Compound, Theory, Newly formed Ta–Si bond distance in product 1 [Å], "Ta-Si Mayer BO (bond formed, product 1)", Hirshfeld atomic charge of tantalum in product 1 [e], Length of the new hydrogen–fluorine bond in the second reaction product [Å], Mayer bond order (MBO) of the newly formed H–F bond in the second product
gas-phase conversion of TaF₅ to Ta(SiCl₃)F₄ via silylation by SiHCl₃ with release of HF, ωB97X-D3(BJ), 2.61, 0.89, 0.84, 0.93, 0.97